DFT results

With DFT (r2SCAN), we obtain for Fe substituting for Co in hcp Co (P63/mmc) (under -3% of biaxial strain in the (0001) plane, 6.25% Fe) a density of states within about 0.4 eV of the Fermi level of 0.852 states/eV per atom, a spin polarisation near the Fermi level of -73.77 %, a net spin moment of the cell of 28.65 μB and a largest spin moment on one atom of 2.809 μB.
With WC, we obtain for nitrogen on the oxygen site (4-fold site) in Re2GaCsO6 (P4/mmm, #123) (16.7% N-doped) a density of states within about 0.4 eV of the Fermi level of 0.470 states/eV per atom and a largest spin moment on one atom of 0.334 μB.
Calculations on LaPd2As2 (I4/mmm) with DFT (LDA) yield a density of states within about 0.4 eV of the Fermi level of 0.337 states/eV per atom.
Calculations on Hf3S2Se3Te (P3m1) with optB88-vdW yield a density of states within about 0.4 eV of the Fermi level of 0.140 states/eV per atom.
With DFT (PBEsol), we obtain for cubic TiC a density of states within about 0.4 eV of the Fermi level of 0.159 states/eV per atom.
Calculations on chlorine on the nitrogen site in Hf2CN (P4/mmm, #123) (1 out of 8) with DFT (r2SCAN) yield a density of states within about 0.4 eV of the Fermi level of 0.217 states/eV per atom.
Calculations on Bi substituting for Sn in Sn2GeSe6 (P-3m1) (1 in 8) with r²SCAN+D3(BJ) yield a density of states within about 0.4 eV of the Fermi level of 0.167 states/eV per atom.
Calculations on W substituting for Mo (site 1 of 2) in MoN (P63/mmc) (25% W) with DFT (r2SCAN) yield a density of states within about 0.4 eV of the Fermi level of 0.358 states/eV per atom.
Calculations on Ag8OF3 (P-3m1, #164) with BLYP yield a density of states within about 0.4 eV of the Fermi level of 0.155 states/eV per atom and an energy of mixing from Ag2F and Ag2O in the P-3m1 structure of -12.05 meV/atom.
Calculations on Ag3Zn3Ge2 (Pmm2) with DFT (PBE) (remark: doubtful) yield a density of states within about 0.4 eV of the Fermi level of 0.292 states/eV per atom.
With PW91, we obtain for AlNi6Si (P4/mmm, #123) (remark: doubtful) a density of states within about 0.4 eV of the Fermi level of 0.698 states/eV per atom.
Calculations on carbon on the nitrogen site (next to 2 Ta and 4 W) in WTaN2 (Pmm2, #25) (16.7% C-doped) with r²SCAN+rVV10 yield a density of states within about 0.4 eV of the Fermi level of 0.300 states/eV per atom.